Formula, Space group, Method, Remark, Result
tetragonal HfNbO₈Zr₂, I4̄2m, MACE-MPA-0 (machine-learned potential), -, E_form -3.30 eV/atom
TaNb3N4, C2, PBEsol, doubtful, m_e* 0.49 m_0